DFT results

- TaNbMoPd (F-43m): DFT (PBEsol) density of states N(E) averaged over approximately EF ± 0.2 eV 1.116 states/eV per atom, mean Fermi velocity ⟨vF⟩ 3.452 10⁵ m/s, Voigt–Reuss–Hill shear modulus 56.37 GPa, polycrystalline Young's modulus (Hill) 156.1 GPa, C11 267.1 GPa, C12 205.6 GPa
- TaNb5N3 (Cm): DFT (r2SCAN) density of states N(E) averaged over approximately EF ± 0.2 eV 0.367 states/eV per atom
- AgZn3 (I4/mmm): r2SCAN+SOC density of states N(E) averaged over approximately EF ± 0.2 eV 0.250 states/eV per atom
- VNb2 (I4/mmm), at the lattice parameters of VMo2: MS2 density of states N(E) averaged over approximately EF ± 0.2 eV 1.405 states/eV per atom, mean Fermi velocity ⟨vF⟩ 4.369 10⁵ m/s
- SrScAu2Ga2 (P-3m1): hybrid DFT (HSE06) density of states N(E) averaged over approximately EF ± 0.2 eV 0.353 states/eV per atom
- VRu2Zn (P4/mmm), external pressure of 12 GPa: PBEsol+SOC density of states N(E) averaged over approximately EF ± 0.2 eV 0.653 states/eV per atom, mean Fermi velocity ⟨vF⟩ 3.517 10⁵ m/s
- TiTaP (Pmmn), on the lattice of TiVP: hybrid DFT (HSE06) density of states N(E) averaged over approximately EF ± 0.2 eV 0.358 states/eV per atom
- ZnSc2Zr (P4/mmm): DFT-LDA density of states N(E) averaged over approximately EF ± 0.2 eV 1.136 states/eV per atom, mean Fermi velocity ⟨vF⟩ 2.165 10⁵ m/s